Calculated properties

fluorinated wurtzite ZnO(0001), with 5.6 bridging F per nm², after replacing 1.8 O per nm² by 2 F each (1.08 nm² cell) was studied in r²SCAN+rVV10 (remark: a rebuilt layer, which a real surface needn't reach; from a provisional projection; the polar slab has an unscreened field), where its F-Zn ICOHP (avg.), added F attached to 3 Zn equals -1.15 eV and its ICOBI-derived mean bond order of F–Zn bonds formed by added F having 3 Zn in the first coordination shell equals 0.13.